Calculated properties

Ni substituting for Si at the (113) twin boundary in C54 TiSi2, 1.4 solute atoms per nm², with a the shortest axis and c the longest
functional: PBEsol
remark: not checked against measurements
minimum E_seg with respect to an equivalent bulk TiSi₂ site (negative if bound): -2.14 eV